DFT results

| Crystal | Space group | System | Functional | Remark | Si-29 contact hyperfine constant [MHz] | A_dip(²⁹Si) (A∥ = A_iso + 2A_dip) [MHz] |
|---|---|---|---|---|---|---|
| Si | - | selenium substitutional next to a selenium substitutional, charge +1, spin 1/2, about D3d symmetry, nucleus: Si with 4 Si at 2.35 to 2.37 Å, 2.35 Å from the atom with the most spin, mean of 12 alike | r2SCAN on HSE06 geometries | probably depends on the cell's size; sensitive to the k-mesh; the isotropic part lacks core polarization | 3.94 | -0.39 |
| 3C-SiC | F-43m | Ag on Si's site, 3C polytype, charge 0, spin 3/2, about Td symmetry, nucleus: Si with 4 C at 1.85 to 1.89 Å, 3.12 Å from the atom with the most spin, mean of 12 alike | DD-PBE0 on HSE06 geometries | the isotropic part lacks core polarization | 5.20 | -0.24 |
| alpha-quartz SiO2 | - | tin substitutional on silicon next to a sulfur substitutional on oxygen, charge -1, spin 1/2, about C1 symmetry, nucleus: Si with 4 O at 1.57 to 1.63 Å, 3.37 Å from the atom with the most spin | PBEsol on HSE06 geometries | the isotropic part lacks core polarization | -12.1 | -0.55 |
| zircon (ZrSiO4) | - | interstitial hydrogen atom next to a missing oxygen atom, charge -2, spin 1/2, about C1 symmetry, nucleus: Si with 3 O at 1.70 to 1.72 Å, 2.75 Å from the atom with the most spin | DD-PBE0 on HSE06 geometries | the isotropic part lacks core polarization | 60.9 | -4.57 |
| zinc-blende SiGe | - | iridium substitutional on silicon, an ordered alloy, charge 0, spin 1/2, about C3v symmetry, nucleus: Si with 4 Ge at 2.40 Å, 7.78 Å from the atom with the most spin, mean of 3 alike | PBEsol on HSE06 geometries | rough, as it's sensitive to the k-mesh; the isotropic part lacks core polarization | -4.60 | -1.65 |
| sinoite (Si2N2O) | - | aluminum substitutional on silicon next to an aluminum substitutional on silicon, charge +1, spin 3/2, about C1 symmetry, nucleus: Si with 1 O at 1.61 Å and 3 N at 1.71 to 1.74 Å, 1.74 Å from the atom with the most spin, mean of 2 alike | HSE06 | the isotropic part lacks core polarization | 9.18 | 0.22 |
| beta-Si3N4 | P63/m | Si on N's site next to Ti on Si's site, charge +3, spin 1, on the N site with 3 Si at a mean 1.74 Å, about Cs symmetry, nucleus: Si with 4 N at 1.67 to 1.88 Å and 1 Si at 2.50 Å, 2.95 Å from the atom with the most spin | DD-PBE0 on HSE06 geometries | the isotropic part lacks core polarization | -3.77 | -0.42 |
| zircon-type HfSiO4 | - | germanium substitutional on hafnium, charge +1, spin 1/2, about C1 symmetry, nucleus: Si with 4 O at 1.57 to 1.67 Å, 1.67 Å from the atom with the most spin | r2SCAN on HSE06 geometries | the isotropic part lacks core polarization | 27.4 | -0.40 |
| AlN | - | silicon substitutional on aluminum next to a magnesium substitutional on aluminum, charge +1, spin 1/2, about C1 symmetry, nucleus: Si with 4 N at 1.74 to 1.79 Å, part of the defect, 3.78 Å from the atom with the most spin | DD-PBE0 on HSE06 geometries | the isotropic part lacks core polarization | 1.00 | -0.23 |